DFT results

Ca2Pt5Ge3 (Ibam, no. 72) was studied in r2SCAN, where its C_abs/V of a small sphere in water (400–700 nm) equals 21 μm²/μm³ and its C_abs/V of a small sphere in water (700–1350 nm) equals 6.1 μm²/μm³. Within r2SCAN, Zn2InGa9 (I41/amd, no. 141) is found to have a reflectance at a wavelength of 450 nm of 87 %, a reflectance at a wavelength of 550 nm of 86 %, a reflectance at a wavelength of 633 nm of 86 % and a reflectance at a wavelength of 650 nm of 86 %. Within r2SCAN, NdNiGa (Pnma, no. 62) is found to have an EFG Vzz (Ni) of 1.59 ×10²¹ V/m², a (Vxx − Vyy)/Vzz at the Ni site of 0.23, an unsigned quadrupole coupling constant (QCC) of Ni of 6.21 MHz, a highest-frequency Ni NQR line of 3.13 MHz, an EFG Vzz (Ga) of -4.02 ×10²¹ V/m² and a (Vxx − Vyy)/Vzz at the Ga site of 0.78. Ge (P43212) was studied in r2SCAN, where its bulk modulus B equals 63 GPa. Experimentally, it has a bulk modulus of 76 GPa (Ge-III, st12, pressure derivative fixed at 5, compression). Within r2SCAN, CaLaPdSi3 (Fmmm, no. 69) is found to have a wavelength of the dip in reflectivity of 720 nm and a minimum reflectance of the dip of 43 %. CsRbHI3 (Cmcm, no. 63) was studied in r²SCAN+rVV10, where its NN H–I separation equals 1.92 angstrom, its NN Rb–I separation equals 3.46 angstrom and its NN Cs–I separation equals 3.67 angstrom. Ca2Au2Al6Si3 (I4mm) was studied in r2SCAN, where its wavelength of the dip in reflectivity equals 580 nm and its minimum reflectance of the dip equals 49 %. Y2Ru2In (P4/mbm, no. 127) was studied in r2SCAN, where its perceptual lightness L* equals 80, its a* equals 1, its CIELAB b* equals 1 and its CIELAB chroma C* equals 2. Within r2SCAN, Sr2AgZn4Al3 (P-4m2) is found to have a density of electronic states at εF of 0.44 per eV per atom. Within r²SCAN+U shifted to the HSE06 gap, MnVO3 (Cmcm, no. 63) is found to have an energy at which direct absorption first reaches 1 per micrometre of 3.54 eV, a theoretical optical absorption onset relative to Eg of 0.20 eV, an energy at which direct absorption first reaches 10 per micrometre of 3.69 eV, a linear absorption coefficient (direct transitions, 589 nm) of 0.00 per μm and a η_max of an ideal 0.5 μm thick solar cell (direct transitions only) of 1.1 %. Y4Cu3Bi8 (P-4m2, no. 115) was studied in r²SCAN+rVV10, where its theoretical density equals 9.60 g/cm³. Within r²SCAN+rVV10, NaLiSn2I6 (R3) is found to have an average QTAIM atomic volume of Na of 9.9 Å³, an average QTAIM atomic volume of Li of 4.3 Å³, an average QTAIM atomic volume of Sn of 25.5 Å³ and an average QTAIM atomic volume of I of 50.8 Å³. MnNi2Cu (P4/mmm, no. 123) was studied in r2SCAN, where its ε′(633 nm) equals -7.0 and its imaginary dielectric function ε2(633 nm) equals 31. CaYAu5Ga2 (P4/mmm) was studied in r2SCAN, where its bare Drude plasma energy equals 5.44 eV, its unscreened plasma energy (minimum over polarisation directions) equals 5.15 eV, its first (lowest) plasmon energy equals 11.72 eV, its localised surface plasmon Q factor (−ε1/ε2) for 633 nm light equals 0.42, its solar absorptance at zero transmittance equals 32 % and its T_vis of a 10 nm film equals 25 %. Within r2SCAN, BiRu2O6 (P-31m) is found to have an EFG Vzz (Bi) of -12.8 ×10²¹ V/m², a (Vxx − Vyy)/Vzz at the Bi site of 0.00, an unsigned quadrupole coupling constant (QCC) of Bi of 130 MHz, a highest-frequency Bi NQR line of 21.7 MHz, an EFG Vzz (Ru) of 2.89 ×10²¹ V/m² and a (Vxx − Vyy)/Vzz at the Ru site of 0.00. CsRb(BF4)2 (R-3m) was studied in r2SCAN, where its CBM effective mass equals 0.58 m_0.